First-principles data

PET-OMAD-S+D3(BJ) (machine-learned potential) run on AsGa₅NP₃ in R3m finished: C44 = 39.58 GPa, Poisson's ratio from the Hill-averaged bulk and shear moduli = 0.289, empirical-model Hv = 6.671 GPa, polycrystalline longitudinal elastic wave velocity vl = 5.557 km/s, polycrystalline transverse sound velocity = 3.026 km/s, Debye characteristic temperature from elastic data = 381.6 K
MACE-MPA-0+D3(BJ) (machine-learned potential) run on ordered HfSe₀.₅Te₁.₅ in P-3m1 finished: C44 = 16.61 GPa, Poisson's ratio from the Hill-averaged bulk and shear moduli = 0.176
PET-OMat-S (machine-learned potential) run on As₃Sc₄Te in P6₃/mmc finished: C44 = 60.16 GPa, Poisson's ratio from the Hill-averaged bulk and shear moduli = 0.243
PET-MAD-S 1.6 (machine-learned potential) run on Mg₃SnZn₂ in P4/mmm finished: C44 = 14.87 GPa, Poisson's ratio from the Hill-averaged bulk and shear moduli = 0.353, polycrystalline longitudinal elastic wave velocity vl = 3.851 km/s, polycrystalline transverse sound velocity = 1.834 km/s, Debye characteristic temperature from elastic data = 228.5 K
PET-OMat-S (machine-learned potential) run on BMg₃N₃ in P6₃/m finished: C44 = 86.33 GPa, Poisson's ratio from the Hill-averaged bulk and shear moduli = 0.228, polycrystalline longitudinal elastic wave velocity vl = 9.199 km/s, polycrystalline transverse sound velocity = 5.459 km/s, Debye characteristic temperature from elastic data = 826.2 K
PET-OMat-S (machine-learned potential) run on MnNi₅ in P-62m finished: C44 = 62.86 GPa, Poisson's ratio from the Hill-averaged bulk and shear moduli = 0.214, polycrystalline longitudinal elastic wave velocity vl = 4.907 km/s, polycrystalline transverse sound velocity = 2.960 km/s, Debye characteristic temperature from elastic data = 436.7 K
HSE06+D3 run on BrSbSe in P3m1 finished: C44 = 5.47 GPa, Poisson's ratio from the Hill-averaged bulk and shear moduli = 0.269
SevenNet-l3i5 (machine-learned potential) run on CrCs₂H₆Mg in P-3m1 finished: C44 = 6.58 GPa, Poisson's ratio from the Hill-averaged bulk and shear moduli = 0.228, polycrystalline longitudinal elastic wave velocity vl = 2.811 km/s, polycrystalline transverse sound velocity = 1.669 km/s, Debye characteristic temperature from elastic data = 210.2 K